compound  space group  case  theory  result  expt.
orthorhombic beryllium manganese fluoride (BeMnF4)  Cmm2  -  r²SCAN+U+rVV10  density 3.65 g/cm^3; decomposition energy (negative if stable) 74 meV atom⁻¹  -
hexagonal Ge2Sb2Te5  P-3m1  -  r²SCAN+D4  density 6.28 g/cm^3; decomposition energy (negative if stable) 26 meV atom⁻¹  density = 6.441 g/cm³ (trigonal, X-ray density)
orthorhombic tungsten molybdenum telluride (W2MoTe6)  Cmcm  -  r²SCAN+rVV10  density 8.83 g/cm^3; decomposition energy (negative if stable) 19 meV atom⁻¹; E_coh 4.36 eV per atom  -
MgWO4  Imm2  -  DFT-PBE  density 2.46 g/cm^3; decomposition energy (negative if stable) 30 meV atom⁻¹; E_coh 6.14 eV per atom  MgWO4 (P2/c): density = 6.89 g/cm³
rhombohedral lithium cobalt fluoride (LiCoF6)  R-3  -  r²SCAN+U  density 3.39 g/cm^3; decomposition energy (negative if stable) 23 meV atom⁻¹  -
trigonal calcium magnesium cadmium phosphide (CaMg4CdP4)  P-3m1  -  DFT-r2SCAN  density 2.97 g/cm^3; decomposition energy (negative if stable) 46 meV atom⁻¹; E_coh 3.19 eV per atom  -
KRhSn2S6  P-31m  -  DFT-r2SCAN  density 3.49 g/cm^3; decomposition energy (negative if stable) -91 meV atom⁻¹; E_coh 3.86 eV per atom  -
tetragonal AgI  P4/nmm  -  r²SCAN+rVV10  density 6.27 g/cm^3; decomposition energy (negative if stable) -94 meV atom⁻¹; E_coh 2.58 eV per atom  AgI (phase not stated): density = 5.62 g/cm³, cohesive energy = 109 kcal/mol
EuBeTaO5  C2/c  -  DFT-r2SCAN  density 7.48 g/cm^3; E_coh 6.62 eV per atom  -
rhombohedral Na2Mn2Cl3F3  R32  -  r²SCAN+U  density 2.93 g/cm^3; decomposition energy (negative if stable) 41 meV atom⁻¹  -
rhombohedral strontium nickel rhodium oxide (Sr2NiRhO6)  R-3  -  r²SCAN+U  density 5.98 g/cm^3; decomposition energy (negative if stable) -9 meV atom⁻¹  -
NdPaRu3Si3  P4/nmm  no spin  DFT-r2SCAN  density 8.87 g/cm^3; N(EF) 0.549 per eV per atom  -